We ran DFT-PBEsol on ZnY3N [Pm-3m] and found that its bulk modulus is 89 GPa.
We ran DFT-PBEsol on HfZr₂In₉ [Fmmm] and found that its bulk modulus is 89 GPa.
When TaCuGaAl [Pmmm] is calculated with N12, the bulk modulus is 157 GPa.
We ran SevenNet-0 (machine-learned potential) on MgHf₃N [Pm-3m] and found that its bulk modulus is 154 GPa.
We ran LC-ωPBE+SOC on Na₂CaPbBr₆ [R3] and found that its bulk modulus is 21 GPa.
We ran PET-OMat-S (machine-learned potential) on Ca₂La₄Pd₃Pt₃ [I4/mmm] and found that its bulk modulus is 64 GPa.
When I₈BrCl₃ [P1] is calculated with PET-OMAD-S+D3(BJ) (machine-learned potential), the bulk modulus is 12 GPa.
When V₃Si₂ [P4/mbm] is calculated with PET-MAD-S 1.6 (machine-learned potential), the bulk modulus is 177 GPa.
When Mg₃Pd₄In₂ [P-3m1] is calculated with DFT-PBEsol, the bulk modulus is 108 GPa.
When PbGaAlTe₄ [P4/nbm] is calculated with DFT-PBEsol, the bulk modulus is 32 GPa.
When Ti2WAl5 [Pmmm] is calculated with DFT-HSE06, the bulk modulus is 136 GPa.
We ran optB88-vdW on NbPtS₂Se₂ [P-3m1] and found that its bulk modulus is 42 GPa.